Calculated properties

SiGe (F-43m) with Al on 3.12% of the Si sites (7.3×10²⁰ cm⁻³) (ordered alloy, periodic array of neutral dopants, at the undoped r2SCAN lattice, no spin-orbit coupling) was studied in LAK on r2SCAN geometries (remark: not checked against measurements), where its doped-to-undoped band velocity ratio at the Fermi surface, corrected for supercell band folding equals 0.98, its Fermi-surface spectral weight of the unfolded band equals 91 %, its projection of the band onto Al atoms at the Fermi surface equals 2.9 % and its wavefunction weight of the undoped band on the replaced atom at k$_{F}$ equals 1.3 %.
Within r2SCAN, GaN (space group P63mc) doped with 1.2×10²¹ cm⁻³ Sn (2.78% of the Ga sublattice) (periodic array of neutral dopants, at the undoped r2SCAN lattice, no spin-orbit coupling) (remark: not checked against measurements) is found to have a doped-to-undoped band velocity ratio at the Fermi surface, corrected for supercell band folding of 0.93, a Fermi-surface spectral weight of the unfolded band of 79 %, a projection of the band onto Sn atoms at the Fermi surface of 8.2 % and a wavefunction weight of the undoped band on the replaced atom at k$_{F}$ of 1.0 %.
SiGe (F-43m) with Tl on 3.12% of the Si sites (7.3×10²⁰ cm⁻³) (ordered alloy, periodic array of neutral dopants, at the undoped r2SCAN lattice, no spin-orbit coupling) was studied in TASK on r2SCAN geometries (remark: not checked against measurements), where its doped-to-undoped band velocity ratio at the Fermi surface, corrected for supercell band folding equals 0.96, its Fermi-surface spectral weight of the unfolded band equals 71 %, its projection of the band onto Tl atoms at the Fermi surface equals 8.5 % and its wavefunction weight of the undoped band on the replaced atom at k$_{F}$ equals 1.2 %.
Within TASK on r2SCAN geometries, zinc-doped GaAs (F-43m) with a dopant concentration of 8.1×10²⁰ atoms/cm³ (3.7% of the gallium replaced) (periodic array of neutral dopants, at the undoped r2SCAN lattice, no spin-orbit coupling) (remark: not checked against measurements) is found to have a doped-to-undoped band velocity ratio at the Fermi surface, corrected for supercell band folding of 0.99, a Fermi-surface spectral weight of the unfolded band of 95 %, a projection of the band onto Zn atoms at the Fermi surface of 2.9 % and a wavefunction weight of the undoped band on the replaced atom at k$_{F}$ of 1.0 %.
β-Ga2O3 (C2/m) with Se on 2.78% of the O sites (1.6×10²¹ cm⁻³) (periodic array of neutral dopants, site beside 3 Ga (1 of them tetrahedral), at the undoped r2SCAN lattice, no spin-orbit coupling) was studied in HSE06 on r2SCAN geometries (remark: not checked against measurements), where its zone-folding-corrected conduction-band group velocity relative to the undoped band's, at the Fermi level that one electron per dopant would give equals 1.01, its unfolded conduction-band spectral weight at the Fermi level expected for one electron per dopant equals 94 %, its Se-derived fraction of the conduction band (CB) at the nominal Fermi level for one electron per impurity equals 2.0 % and its replaced-atom character of the undoped conduction band at the energy corresponding to a filling of one electron per dopant equals 1.5 %.
Within r2SCAN, ZnO (P63mc) with Hf on 2.08% of the Zn sites (8.8×10²⁰ cm⁻³) (periodic array of neutral dopants, at the undoped r2SCAN lattice, no spin-orbit coupling) (remark: not checked against measurements) is found to have a doped-to-undoped band velocity ratio at the Fermi surface, corrected for supercell band folding of 0.99, a Fermi-surface spectral weight of the unfolded band of 98 %, a projection of the band onto Hf atoms at the Fermi surface of 0.9 % and a wavefunction weight of the undoped band on the replaced atom at k$_{F}$ of 0.9 %.
aluminum-doped germanium (Fd-3m) with a substitutional dopant concentration of 8.1×10²⁰ cm⁻³ (1.85 at.%) (periodic array of neutral dopants, at the undoped r2SCAN lattice, no spin-orbit coupling, conduction band edge taken at L) was studied in TASK on r2SCAN geometries (remark: not checked against measurements), where its doped-to-undoped band velocity ratio at the Fermi surface, corrected for supercell band folding equals 0.98, its Fermi-surface spectral weight of the unfolded band equals 96 %, its projection of the band onto Al atoms at the Fermi surface equals 2.0 % and its wavefunction weight of the undoped band on the replaced atom at k$_{F}$ equals 1.9 %.
InGaZnO4 (R3m) with Sc on 6.25% of the In sites (7.7×10²⁰ cm⁻³) (crystal with Ga and Zn in separate layers, periodic array of neutral dopants, at the undoped r2SCAN lattice, no spin-orbit coupling) was studied in LAK on r2SCAN geometries (remark: not checked against measurements), where its zone-folding-corrected conduction-band group velocity relative to the undoped band's, at the Fermi level that one electron per dopant would give equals 1, its unfolded conduction-band spectral weight at the Fermi level expected for one electron per dopant equals 98 %, its Sc-derived fraction of the conduction band (CB) at the nominal Fermi level for one electron per impurity equals 0.4 % and its replaced-atom character of the undoped conduction band at the energy corresponding to a filling of one electron per dopant equals 1.8 %.
2H-MoTe2 (P63/mmc) with Nb on 12.5% of the Mo sites (1.6×10²¹ cm⁻³) (bulk layered crystal, periodic array of neutral dopants, at the undoped r2SCAN+rVV10 lattice, no spin-orbit coupling) was studied in r2SCAN on r2SCAN+rVV10 geometries (remark: not checked against measurements; the band is ill-defined at some k-points), where its doped-to-undoped band velocity ratio at the Fermi surface, corrected for supercell band folding equals 0.90, its Fermi-surface spectral weight of the unfolded band equals 72 %, its projection of the band onto Nb atoms at the Fermi surface equals 11 % and its wavefunction weight of the undoped band on the replaced atom at k$_{F}$ equals 10 %.
Within r2SCAN, C-doped InAs (F-43m, 6.25% of As sites substituted, 1.1×10²¹ cm⁻³) (periodic array of neutral dopants, at the undoped r2SCAN+rVV10 lattice, no spin-orbit coupling) (remark: not checked against measurements) is found to have a doped-to-undoped band velocity ratio at the Fermi surface, corrected for supercell band folding of 0.95, a Fermi-surface spectral weight of the unfolded band of 96 %, a projection of the band onto C atoms at the Fermi surface of 3.3 % and a wavefunction weight of the undoped band on the replaced atom at k$_{F}$ of 4.5 %.
the P-4m2 phase of Si$_{3}$Ge with gallium substituted for 1.04% of its silicon atoms (3.8×10²⁰ dopants per cm³) (ordered alloy, periodic array of neutral dopants, site beside 2 Si and 2 Ge, at the undoped r2SCAN lattice, site symmetry mm2, no spin-orbit coupling) was studied in LAK on r2SCAN geometries (remark: not checked against measurements; another form is close in energy, and other methods may prefer it), where its doped-to-undoped band velocity ratio at the Fermi surface, corrected for supercell band folding equals 0.96, its Fermi-surface spectral weight of the unfolded band equals 88 %, its projection of the band onto Ga atoms at the Fermi surface equals 4.4 % and its wavefunction weight of the undoped band on the replaced atom at k$_{F}$ equals 0.7 %.
Within r2SCAN, aluminum-doped P6₃mc ZnO with 2.08% substitution on the zinc sublattice (8.8×10²⁰ dopant atoms/cm³) (periodic array of neutral dopants, at the undoped r2SCAN lattice, no spin-orbit coupling) (remark: not checked against measurements) is found to have a doped-to-undoped band velocity ratio at the Fermi surface, corrected for supercell band folding of 1, a Fermi-surface spectral weight of the unfolded band of 99 %, a projection of the band onto Al atoms at the Fermi surface of 0.4 % and a wavefunction weight of the undoped band on the replaced atom at k$_{F}$ of 0.9 %.